Computed values

According to HISS, Ga2Al3PBi4 (space group R3m) has a volume per atom of 28.9 Å³/atom.
At the EAM (force field) level, TaTiMo10 (space group P-1, #2) shows a G_Hill of 110.2 GPa, a Hill-averaged Young's modulus of 286.2 GPa, a frequency of the highest optical mode at Γ in the computed cell of 296.2 cm^-1, an enthalpy of mixing ΔH_mix from the C2/m end members TiMo5 and TaMo5 of -2.822 meV per atom, a VRH Poisson's ratio of 0.298 and a longitudinal wave speed c_L in a polycrystal of 6.094 km s⁻¹.
At the DFT (LDA) level, KTlInTaSe4 (space group I222, #23) shows an enthalpy of mixing ΔH_mix from the I-42m end members KTl2TaSe4 and KIn2TaSe4 of -1.498 meV per atom.
At the PET-MAD-S 1.6 (machine-learned potential) level, WTaGeSi3 (space group Amm2) shows an incompressibility of 167 GPa.
At the DFT-HSE06 level, SrAg5Zn (space group I-4m2, #119) shows an electronic DOS in a window of about ±0.2 eV centered on the Fermi energy of 0.374 states/eV per atom.
At the DFT-r2SCAN level, Ta3Pd2 (space group I4/mmm, #139) (+2% biaxial strain in the (001) plane) shows an electronic DOS in a window of about ±0.2 eV centered on the Fermi energy of 0.708 states/eV per atom and a mean in-plane stress σ_∥ (positive = tensile) of 5.558 GPa.
According to DFT-PBEsol, PrInSe2 (space group Amm2, #38) has an electronic DOS in a window of about ±0.2 eV centered on the Fermi energy of 1.959 states/eV per atom, an avg. Fermi velocity v_F of 0.495 10⁵ m/s, a spin polarization ratio near the Fermi energy of 94.41 % and a maximum local spin moment of 2.015 μ_B.
According to DFT-PBEsol, monoclinic tungsten diphosphide (-3% biaxial strain in the (100) plane) has a min. optical phonon freq. at Γ (imag. as negative) of 136.2 cm^-1.
According to DFT-PBEsol, TiMoN2 (space group Pnnm, #58) has a theoretical density of 7.432 g/cc, an average nearest-neighbor distance ⟨d_NN⟩ of 2.130 Å, a length of lattice vector a of 4.880 Å, a b lattice parameter of 5.542 Å, a unit cell dimension c of 2.839 Å and a ⟨d_NN⟩ (Ti site, 6-fold coordination) of 2.138 Å.
At the r²SCAN+D3(BJ)+SOC level, TaNb2Cu6In3 (space group Cmmm, #65) shows an electronic DOS in a window of about ±0.4 eV centered on the Fermi energy of 0.450 states/eV per atom.
According to optB88-vdW, Ba2CaH6 (space group Fm-3m, #225) (remark: without LO-TO splitting) has a top zone-centre optical mode of 1213 cm^-1.
According to PET-MAD-S 1.6 (machine-learned potential), Sr2SnS4 (space group P21/m) has a min. optical phonon freq. at Γ (imag. as negative) of -70.18 cm^-1.
At the DFT-r2SCAN level, Ga4NP2Sb (space group P3m1) (+2% uniaxial strain along [1-100]) shows an electronic DOS in a window of about ±0.2 eV centered on the Fermi energy of 0.086 states/eV per atom, a strain energy per atom of 1.316 meV per atom and a uniaxial tensile stress (negative in compression) of 0.973 GPa.
According to DFT-r2SCAN, Nb3AuN (space group Pm-3m) has an electronic DOS in a window of about ±0.2 eV centered on the Fermi energy of 0.817 states/eV per atom, a direction-averaged Drude plasma frequency of 4.590 eV and a (ρλ)_avg over directions of 8.766 10⁻¹⁶ Ω m².
According to DFT-r2SCAN, AcAg2BSe2S2 (space group C2, #5) has a hole effective mass (harmonic mean over directions) of 0.412 m_e and an enthalpy of mixing ΔH_mix from the I222 end members AcAg2BS4 and AcAg2BSe4 of 3.935 meV per atom.
According to DFT-PBEsol, Al2SSe2 (space group Cc, #9) has a calculated minimum direct band gap of 2.515 eV.
At the BEEF-vdW level, TlZrS2Cl (space group P2_1/m, #11) (remark: doubtful) shows an effective mass of electrons of 1.11 m_e.
At the TASK level, ordered In0.5Al0.5P0.5Sb0.5 (space group Pmm2, #25) (at 6 GPa) shows a calculated minimum direct band gap of 1.244 eV.
According to PET-OMat-S (machine-learned potential), In3GaNSb3 (space group Pm, #6) has a volume per atom of 29.0 Å³/atom.
According to WC, In2Ge2Ga2TeSe5 (space group Amm2) has an electronic DOS in a window of about ±0.4 eV centered on the Fermi energy of 0.281 states/eV per atom.
At the DFT-PBEsol level, Na2CdSnBr6 (space group R3, #146) shows a min. optical phonon freq. at Γ (imag. as negative) of 45.26 cm^-1, an orientationally averaged electronic relative permittivity ε_r,∞ of 4.435 and an isotropically averaged refractive index n(λ → ∞) of 2.106.
At the DFT-r2SCAN level, ordered Sr2Zn0.5Cd0.5Bi2 (space group Cm, #8) (+1.2% biaxial strain in the (001) plane) shows a maximum distance from Cd to its first-shell neighbors of 3.111 Å and a strain component in the direction normal to (001) of -1.599 %.
At the DFT-PBEsol level, MgScGa6 (space group P4/mmm, #123) shows an electron-phonon resistivity at 300 K of 15.3 uOhm cm.
At the GW (G₀W₀@r²SCAN) level, Sc8Te7S5 (space group C2) shows a calculated minimum direct band gap of 1.410 eV.
According to HISS, RhCu2In (space group I-4m2, #119) has a calculated band-gap energy of 0.00 eV.
According to MEAM (force field), L12 TiPd3 (space group Pm-3m, #221) (+0.75% biaxial strain in the (111) plane) has a strain energy per atom of 1.457 meV per atom and a mean in-plane stress σ_∥ (positive = tensile) of 2.046 GPa.
According to DFT-HSE06, CdHgZn5S7 (space group R3m) has a calculated band-gap energy of 1.97 eV.
At the DFT-PBEsol level, KAgSnCl6 (space group P312) shows a volume per atom of 29.5 Å³/atom.
According to DFT-r2SCAN, Ba2TaS2Se2 (space group I4/mmm, #139) has an enthalpy of formation of -1.88 eV atom⁻¹.
According to DFT-HSE06, ordered PbS0.25Se0.75 (space group Pmmm, #47) has a calculated minimum direct band gap of 0.721 eV, a G_Hill of 30.30 GPa, a Hill-averaged Young's modulus of 76.16 GPa, a VRH Poisson's ratio of 0.257, a longitudinal wave speed c_L in a polycrystal of 3.415 km s⁻¹ and a polycrystalline transverse sound velocity of 1.954 km s⁻¹.
At the DFT (LDA) level, LaAlSeS (space group Pm, #6) (remark: doubtful: it includes the strain energy of another functional's geometry) shows an enthalpy of mixing ΔH_mix from the P21/m end members LaAlSe2 and LaAlS2 of 18.77 meV per atom.
According to DFT-PBEsol, NaZnP (space group P-6m2) has a hole effective mass (harmonic mean over directions) of 0.257 m_e, a G_Hill of 22.78 GPa, a Hill-averaged Young's modulus of 58.61 GPa, an elastic tensor component C11 of 150.7 GPa and an elastic tensor component C12 of 53.88 GPa.